At the HSE06 level, Ag substituting for Cu (7-fold site) in SrCuBi (R3m) (1 in 8) shows an electronic density of states near the Fermi level (within about 0.4 eV) of 0.091 states/eV per atom.

At the r²SCAN level, AsLaPd (Cmcm) (remark: doubtful: the average over energy may be far from the value at the Fermi level itself, and can even change the other way) shows an electronic density of states near the Fermi level (within about 0.4 eV) of 0.425 states/eV per atom.